Simulation summary

r2SCAN gives Rb2PbW3O12 [R32] (element: O) a formation energy of a surface O vacancy of -0.38 eV.
r2SCAN predicts that Ni<sub>4</sub>VW<sub>3</sub>O<sub>16</sub> [P2, no. 3] has a magnetic moment per atom of 0.00 Bohr magnetons per atom.
r2SCAN predicts that LiAgAu<sub>2</sub>Ti<sub>2</sub>O<sub>6</sub> [Cmcm, no. 63] has a volumetric mass density of 7.96 g/cc, a formation energy ΔE<sub>cp</sub> relative to the most competing phases of -2 meV atom⁻¹ and a crystal binding energy relative to isolated atoms of 5.17 eV atom⁻¹.
r2SCAN gives the (01-12) surface of MgPtAl<sub>2</sub>O<sub>6</sub> [R3, no. 146] (remark: may be polar) an E<sub>surf</sub> of 1.86 J/m^2.
r2SCAN+rVV10 gives Ti<sub>20</sub>S<sub>21</sub> [Pmm2, no. 25] an energy cost of exfoliation per unit area (ΔE<sub>exf</sub>) of 34.3 meV/Å² and an exfoliation energy per unit area without the van der Waals term of 10.2 meV/Å².
r2SCAN gives TaW<sub>2</sub>Ge [P4/nmm, no. 129] a compression modulus of 226 GPa.
r2SCAN predicts that the (11-1) surface of Sr<sub>2</sub>RuTaO<sub>6</sub> [P2<sub>1</sub>/c, no. 14] has an E<sub>surf</sub> of 1.47 J/m^2.
HSE06+D3 gives HgZn2(SH)S2Cl [P21/m] a calculated E<sub>g</sub>^dir of 2.62 eV, a calculated band-gap energy (incl. SOC) of 2.62 eV, a volumetric mass density of 4.72 g/cc and a formation energy ΔE<sub>cp</sub> relative to the most competing phases of 34 meV atom⁻¹.
r2SCAN gives TiV<sub>4</sub>Ge<sub>3</sub> [I4/mcm, no. 140] a formation enthalpy of -0.44 eV atom⁻¹.
r2SCAN gives CsTa2WTe2S4 [Amm2] a mean atomic volume of 27.9 Å³/atom.
r2SCAN predicts that Zr12N16H [P1] (no spin) has a formation enthalpy of -1.63 eV atom⁻¹.
band alignment in G0W0 (on r2SCAN's bands) gives the (10-12) surface of LuYO<sub>3</sub> [P6<sub>3</sub>/mmc, no. 194] (remark: about 1.7 eV less on a face of like energy; a learned potential puts a cut that couldn't be used 0.26 J/m² lower) an IP (G0W0, most stable surface) of 7.33 eV and an E<sub>vac</sub> − E<sub>CBM</sub> (G0W0, most stable face) of 2.00 eV.
r2SCAN gives Ta<sub>5</sub>Ag [C2/m, no. 12] a formation enthalpy of 0.03 eV atom⁻¹.
r2SCAN+rVV10 gives SrBi<sub>2</sub>O<sub>4</sub> [C2/m, no. 12] a mean atomic volume of 17.8 Å³/atom.
HSE06 predicts that Li<sub>2</sub>Ag<sub>2</sub>Zn<sub>2</sub>GeSiO<sub>8</sub> [P-4, no. 81] has a formation enthalpy of -1.71 eV atom⁻¹.
HSE06 gives Cu2InAlTe4 [I-4] a calculated E<sub>g</sub>^dir of 1.55 eV and a calculated band-gap energy (incl. SOC) of 1.31 eV.
r2SCAN+rVV10 gives CsGe<sub>2</sub>SiP<sub>3</sub> [C2/m, no. 12] a mean atomic volume of 25.2 Å³/atom.
r2SCAN+rVV10 gives Cs5Cu3Sn2S8 [P1] a mean atomic volume of 30.6 Å³/atom.
r2SCAN predicts that the (031) surface of Cs<sub>12</sub>Ag<sub>5</sub>BiAuTa<sub>5</sub>Te<sub>20</sub>Se<sub>4</sub> [F222, no. 22] (remark: perhaps lowered by a distortion) has an E<sub>surf</sub> of 0.09 J/m^2.
r2SCAN+rVV10 gives alpha-magnesium antimonide a magnetic moment per atom of 0.00 Bohr magnetons per atom.
r2SCAN gives MgZnSi2O6 [R3] a volumetric mass density of 4.79 g/cc, a formation energy ΔE<sub>cp</sub> relative to the most competing phases of 223 meV atom⁻¹ and a crystal binding energy relative to isolated atoms of 5.51 eV atom⁻¹.
r2SCAN+rVV10 predicts that Ga<sub>38</sub>As<sub>33</sub> [P31m, no. 157] has a volumetric mass density of 5.28 g/cc, a formation energy ΔE<sub>cp</sub> relative to the most competing phases of 69 meV atom⁻¹, a crystal binding energy relative to isolated atoms of 3.39 eV atom⁻¹ and a DOS at the Fermi level of 0.18 per eV per atom.
r2SCAN+rVV10 gives Sr9As16Te9 [Pmn21] a compression modulus of 34 GPa.
a learned potential (on structures that it relaxed and DFT didn't) predicts that zinc aluminate spinel (ion: O, by: vacancy, directions: 1) has an E<sub>m</sub>(V_O) along the lowest-barrier path (MLIP) of 1.41 eV.
r2SCAN predicts that CaHf<sub>3</sub>N<sub>5</sub> [Cmcm, no. 63] has a compression modulus of 184 GPa.
r2SCAN+rVV10 gives a neutral vacancy on the Te sublattice in Ca<sub>4</sub>Al<sub>2</sub>Sb<sub>2</sub>Te<sub>3</sub> [R-3m, no. 166] (Te-rich conditions) an E<sub>form</sub> of 4.50 eV.
r2SCAN gives the (001) surface of Ti4NbOs [C2/m] an E<sub>surf</sub> of 2.30 J/m^2.
r2SCAN gives the (211) surface of Co<sub>2</sub>B (dicobalt boride) [I4/mcm, no. 140] an E<sub>surf</sub> of 2.61 J/m^2.
DD-r2SCANH with spin-orbit coupling gives Na<sub>5</sub>In<sub>2</sub>Ga<sub>3</sub>O<sub>10</sub> [C2/m, no. 12] a DD-r²SCANH direct–fundamental gap difference E<sub>g</sub>,dir − E<sub>g</sub> of 0.10 eV.
r2SCAN predicts that NiIrSb [P6<sub>3</sub>/mmc, no. 194] has a formation enthalpy of 0.11 eV atom⁻¹.
DD-RSH-CAM with spin-orbit coupling gives SrAg2SiSe4 [I222] a calculated lowest direct band-to-band transition energy minus band gap in DD-RSH-CAM of 0.30 eV.
r2SCAN+rVV10 predicts that Li<sub>5</sub>Ta<sub>24</sub>Se<sub>49</sub> [Cm, no. 8] has a volumetric mass density of 8.00 g/cc, a formation energy ΔE<sub>cp</sub> relative to the most competing phases of 22 meV atom⁻¹, a crystal binding energy relative to isolated atoms of 5.35 eV atom⁻¹ and a DOS at the Fermi level of 0.36 per eV per atom.